DFT results

| Formula | Symmetry | Case | Functional | Remark | Result |
|---|---|---|---|---|---|
| gas-phase dissociation Mo(NtBu)2(OH) → Mo(NtBu)(OH) + NtBu | - | - | B2GP-PLYP-D3(BJ)//ωB97X-D3(BJ) | not checked against measurements | dissociation energy at 0 K 4.87 eV |
| the gas-phase dissociation Hguan⁺ → CH3CHNHC(N(CH3)2)NCH(CH3)2⁺ + CH3 | - | parent molecule: N,N'-diisopropyl-N'',N''-dimethylguanidine | ωB97M-V//ωB97X-D3(BJ) | not checked against measurements | D(0 K) 1.82 eV |
| bare Ru(0001) slab | - | one impact of a neutral 25 eV H atom, snapshot at peak force on a projectile launched straight down at a 0 K slab, toward a spot 0.1 Å from the highest Ru atom, on a line 0.10 Å from a top Ru and 1.48 Å from another Ru 2.0 Å below the top | r2SCAN+rVV10 on r2SCAN geometries | not checked against measurements; the pseudopotentials make the closest collision's repulsion too high; one trajectory, not a mean; leaves out the loss to the electrons, which may be larger | potential energy U, with U = 0 for the slab at rest and the projectile infinitely far away 24.66 eV |
| amorphous mixed oxide of indium, gallium and zinc in the atomic proportions 4:2:3 | - | Zn atom (bonded to 5 O; 3.94 Å from the defect) at an O vacancy holding one H (charge -1; as H on metal; the missing O was bonded to 1 In, 1 Ga and 2 Zn; nearest metals Zn at 1.6 Å, In at 2.0 Å, In at 2.2 Å, Zn at 2.3 Å and Ga at 3.0 Å) | HSE06 on r2SCAN geometries | such values missed their lab check; a learned potential made the glass; it may ionize in a larger cell; metals trap two of the electrons, and in HSE06 such forms are almost never as stable as charge +1 | C_Q (e²qQ/h) of ⁶⁷Zn 13.5 MHz |
| m-Hf₀.₅Zr₀.₅O₂ (space group P21/c) with substitutional Al at 12.5% and Ti at 6.25% of cation sites plus charge-compensating vacancies at 3.12% of O sites | - | unstressed, disorder represented by a single Hf₁₃Zr₁₃Al₄Ti₂O₆₂ quasirandom cell | DFT-r2SCAN | not checked against measurements | calculated E_g (counting any defect levels) 3.35 eV |
| gas-phase dissociative ionization e⁻ + GeCl2(SMe2) → GeCl(SMe2) + Cl⁺ + 2 e⁻ | - | - | r2SCAN-D4//ωB97X-D3(BJ) | not checked against measurements | thermochemical threshold at 0 K 17.03 eV |
| Σ27 (115)[1-10] symmetric tilt grain boundary in fcc Ir | - | - | DFT-r2SCAN | this method missed its lab check | interfacial energy of the grain boundary 1.663 J m⁻²; interfacial excess volume per unit area 0.34 Å |
| underdense amorphous InGaZnO₄ of density 5.53 g/cm³ | - | O atom (bonded to 1 Ga and 2 Zn; 3.41 Å from the defect) at an O vacancy (charge +2; the missing O was bonded to 2 Ga and 2 Zn; nearest metals Zn at 2.1 Å, Ga at 2.3 Å, Ga at 2.4 Å, Zn at 2.4 Å and Ga at 2.9 Å) | HSE06 on r2SCAN geometries | such values missed their lab check; a learned potential made the glass | ¹⁷O quadrupole coupling C_Q (eQV_zz/h) 3.55 MHz |
| amorphous In-Zn oxide (In:Zn = 2:1) | - | H atom (neighbours In at 1.75 Å (which has 4 O), In at 1.92 Å (5 O); nearest O at 2.40 and 2.50 Å) at interstitial H (charge -1; as H on metal; nearest metals In at 1.8 Å, In at 1.9 Å, Zn at 2.9 Å, In at 3.0 Å and Zn at 3.4 Å) | DFT-r2SCAN | such values missed their lab check, which had only other elements; a learned potential made the glass; usually not the lowest form at this charge | ²H quadrupole coupling constant C_Q 0.084 MHz; electric field gradient asymmetry parameter 0.11 |
| Ag(111) under 3% of biaxial tension | - | - | r2SCAN+rVV10 | - | first moment of the d-projected DOS of top-layer Ag, relative to the Fermi level -4.35 eV |
| the gas-phase reaction Zn(C2H5)(hfac) → ZnH(hfac) + C2H4 | - | hfac: hexafluoroacetylacetonate | PBE0-D3(BJ) | - | imaginary frequency of the transition state (magnitude) 828 cm⁻¹; stretched C-H bond length in the TS geometry (bond breaking) 1.671 Å; stretched Zn-C bond length in the TS geometry (bond breaking) 2.072 Å; Zn–H distance in the transition state, forming bond 1.664 Å |
| gas-phase reaction Hf(MeCp)2Me(OMe) + HF → Hf(MeCp)2MeF + MeOH | - | - | ωB97M(2)//PBE0-D3(BJ) | not checked against measurements; the reactants first form a complex; the barrier from the reactants' complex may be much higher | single-step enthalpy barrier at 298 K from separated reactants -22.2 kJ/mol |
| Si(110) slab with one H adsorbed on each Si atom of the top layer | - | reaction Si-H* + Si2H6 → Si-SiH2(SiH3)* + H2, 1.25 nm² of surface per supercell | ωB97M-V//r2SCAN+rVV10 | not checked against measurements | reaction energy to the adsorbed products, relative to the separated reactants -0.21 eV; reaction energy from the separated reactants to the separated products -0.16 eV; desorption energy E_des of the gas-phase product 0.06 eV |
| the gas-phase dissociation EtCOMe⁺ → CH3CO + C2H5⁺ | - | parent molecule: 2-butanone | ωB97M-V//ωB97X-D3(BJ) | not checked against measurements | D(0 K) 2.14 eV |
| reaction Ni(CO)4* → Ni(CO)3* + CO* on Al/Ni-terminated NiAl(110) precovered with 3.2 CH3 per nm² | - | slab area 0.94 × 10⁻¹⁴ cm² per cell | harmonic transition-state theory on RPBE//rev-vdW-DF2 | may be too fast, as any rise to the separated fragments isn't counted | log10(s_r) at 300 °C, with s_r the reactive sticking coefficient without blocking by the layer -4.0 |
| isolated neutral Si–Hf diatomic system | - | lowest-lying state found, central collision (b = 0), energy in the centre-of-mass frame | scalar-relativistic CCSD(T) | not checked against measurements; lacks spin-orbit coupling, which matters here | minimum interatomic separation R_min in a collision at 30 eV 1.309 Å; minimum interatomic separation R_min in a collision at 100 eV 1.039 Å |
| HfO₂ | No. 29 | nitrogen substitutional on oxygen (NO), 4a site coordinated by 3 Hf and 1 O, average neighbour distance 2.21 Å, with elemental reservoirs | r2SCAN with HSE06 band edges | not checked against measurements | midgap formation energy 4.57 eV; energetically most favorable charge state, Fermi level halfway between VBM and CBM -1 e |
| dissociative ionization of gas-phase ReI₄ by electron impact to give ReI₃⁺ + I + 2e⁻ | - | - | r2SCAN-D4//ωB97X-D3(BJ) | not checked against measurements | thermochemical threshold at 0 K 9.78 eV |
| Y-substituted Ga₀.₇₅Sc₀.₂₅N in the rocksalt structure (Y cation-site fraction 2.08%) | - | unstressed, disorder represented by a single Ga₃₅Sc₁₂YN₄₈ quasirandom cell | r2SCAN+rVV10 | not checked against measurements | lattice constant a 4.307 Å |
| amorphous mixed oxide of indium, gallium and zinc in the atomic proportions 1:2:1 | - | In atom (with a share of the trapped electrons; neighbours O at 2.17, 2.22, 2.35 and 2.37 Å; nearest metal Ga at 2.65 Å; 4.55 Å from the defect) at interstitial H (charge -1; as a hydroxyl; nearest metals Ga at 2.3 Å, Zn at 2.3 Å, In at 2.6 Å, Ga at 2.8 Å and Ga at 3.0 Å) | HSE06 ΔSCF on r2SCAN geometries | not checked against measurements; a learned potential made the glass; it may ionize in a larger cell; metals trap two of the electrons, and in HSE06 such forms are almost never as stable as charge +1; without the cell's charged background, about 0.2 eV higher per unit of positive charge | In 3d core-level binding energy shift relative to the In average in the defect-free film -0.77 eV |
| Al(N(CH3)2)2(MeCp) adsorbed on Al/Sc-terminated Al3Sc(111) | - | - | r2SCAN+rVV10//rev-vdW-DF2 | the same calculation in rev-vdW-DF2 missed its lab check | binding energy to the surface (negative if bound) -2.23 eV; ΔE_f [Al(s), CH₄(g), NH₃(g), H₂(g) reference] 8.79 eV |
| isolated Ni atom on a suspended pristine 1H-NbS₂ monolayer | - | - | rev-vdW-DF2 | not checked against measurements | through-sheet diffusion barrier from where the atom lands 2.43 eV |
| TS1 structure for attack of NH₃ on Si(OH)F₂-OSiH₃ (a molecular model of SiO₂) leading to Si–O cleavage in water | - | 3 further explicit waters, etchant at 1 mol/L, associative path; at this point: Si-N forms | ωB97M-V/SMD//B3LYP-D4 | - | Si-O Wiberg bond order (bond to the leaving group) 0.75; IAO atomic charge at the Si centre 2.03 e; IAO charge on the leaving O -1.01 e; Si-N Wiberg bond order (forming bond) 0.12 |
| WF₆/Ge(100)-(2×1)-Cl (one Cl bonded to each dimer atom) | - | undissociated, 0.78 molecules/nm² | r2SCAN+rVV10 | not checked against measurements | ΔE_ads (negative means binding) -0.30 eV |
| Cu | Fm-3m | C-H pair (interstitial C and interstitial H), 108-site supercell | DFT-r2SCAN | - | C–H distance in the lowest-energy configuration found 4.38 Å |
| β-SiC | - | complex formed by an oxygen substitutional on carbon and a silicon vacancy (OC–VSi), 3C polytype, charge 0, spin 1, about C3v symmetry, nucleus: Si with 4 C at 1.88 to 1.89 Å, 4.65 Å from the atom with the most spin, mean of 3 alike | r2SCAN on HSE06 geometries | - | Voronoi spin population of the atom 0.004 electrons |
| isolated carbon adatom on an unsupported 2H-MoTe₂ monolayer | - | - | dielectric-dependent range-separated hybrid r2SCAN | - | ground-state charge for electron chemical potential at midgap 0.00 e; upper limit of the stable charge-state range 2 e; smallest stable q (signed) 0.00 e |
| aqueous [Ag(S2O3)2]³⁻ | - | linear, singlet, ligand bound by 2 S; ligand, in any protonation state: thiosulfate | ωB97M-V/SMD//B3LYP-D4 with 12 explicit outer waters | - | total IAO charge of the explicit outer hydration shell -0.63 e |
| Al2SiO5 on GaN(0001) | - | O atom (bonded to 1 Si at 1.68 Å and 2 Al at 1.81 to 1.88 Å; 5.0 Å into the amorphous Al2SiO5 from the interface at the N face (000-1) of GaN) in a stack | PBEsol ΔSCF on HSE06 geometries | atoms' shifts narrowly missed their lab check; one small model of the interface | O 1s XPS peak shift towards higher binding energy from the average position inside the amorphous Al₂SiO₅ 0.59 eV; initial-state (IS) term of the O 1s core-level shift (CLS) with the mean line inside the amorphous Al₂SiO₅ taken as zero 0.61 eV; O 1s binding-energy shift due to final-state effects (reference: average line inside the amorphous Al₂SiO₅ film) -0.02 eV |
| isolated neutral Ba–Au diatomic system | - | lowest-energy state found, μ > 0 for Au(δ+) polarity | scalar-relativistic r2SCAN | - | electric dipole moment at an internuclear distance of 1.5 Å -7.30 D; electric dipole moment at an internuclear distance of 1.6 Å -7.54 D; electric dipole moment at an internuclear distance of 1.8 Å -7.91 D; electric dipole moment at an internuclear distance of 2 Å -0.55 D; electric dipole moment at an internuclear distance of 2.2 Å -0.99 D; electric dipole moment at an internuclear distance of 2.4 Å -1.63 D |
| the aqueous cleavage of the Si-Ge bond of Si(GeH3)F2-GeH3 (a cluster model of SiGe) by HF2⁻ | - | 3 further explicit waters, etchant at 1 mol/L, an alternative to the lowest path found, associative path | ωB97M-V/C-PCM//B3LYP-D4 | this method missed its lab check; ωB97M-V's barriers for Ge and SiGe are far above those from measured etch rates | Gibbs free energy barrier at 25 °C (largest rise from the reactants or any preceding minimum) 33.8 kJ/mol |
| a-Si₃N₄ slab terminated by NH₂ (4.3 nm⁻²) and NH (4.3 nm⁻²) | - | reaction Ru(chd)(CO)3 → Ru(chd)(CO)2* + CO (Ru(chd)(CO)3 = tricarbonyl(1,3-cyclohexadiene)ruthenium) at a full inhibitor layer of acetylacetone (enol) (bound by Hacac + NH2* → C5H7O2* + NH3; 3.4 per nm²), less one molecule per cell,, 1.16 nm² of surface per supercell | optB88-vdW//r2SCAN+rVV10 | not checked against measurements; a lower path may exist; from a constrained structure, not a true saddle; its edge-sharing tetrahedra may be unusually reactive; one patch of a glass that a learned potential made; the slab has a lower form | transition-state energy relative to the separated reactants 1.32 eV; activation barrier from the adsorbed state 2.30 eV; shift of the transition-state energy by the inhibitor, inhibited less uninhibited surface, each at its best site 0.68 eV |